DFT results

Hf-Ir-Ni compound Hf₂Ir₃Ni₃ [Pmmm, no. 47] by BLYP (remark: doubtful: it includes the strain energy of another functional's geometry) => E_f -0.65 eV/atom
SnCa₆GeO₂ [Pmma, no. 51], 2/2 SL by SevenNet-l3i5+D3(BJ) (machine-learned potential) => E_f -1.71 eV/atom
Ti-Cu-Al compound Ti₂CuAl₃ [P6̄m2, no. 187] by HSE06 (remark: doubtful: it includes the strain energy of another functional's geometry) => E_f -0.37 eV/atom
Co-Pt-Ni-Al compound CoPt₂NiAl₄ [Pmmm, no. 47] by optB88-vdW (remark: doubtful: it includes the strain energy of another functional's geometry) => E_f -0.78 eV/atom
Au-In compound Au₂In₃ [P3̄m1, no. 164] by r2SCAN => E_f -0.23 eV/atom
Pd₄La₂Sb₂AsP [P4̄m2, no. 115], 1/1 SL by PBEsol => E_f -0.98 eV/atom
LaCePt8 [P4/mmm], 1 + 1 superlattice by LAK => E_f -0.68 eV/atom
Au₃GaSe₄ (gold gallium selenide) [I4̄2m, no. 121] by PBEsol => E_f -0.08 eV/atom